DFT results

| Compound | Symmetry | Case | Method | Result |
|---|---|---|---|---|
| ordered GaP0.5As0.5 | Pm | (010) biaxial strain, ε = +1.2% | LDA | average volume per atom 21 Å^3/atom |
| Al2TeSe | R3m | - | PBEsol+D3(BJ) | computed minimum direct energy gap 1.164 eV |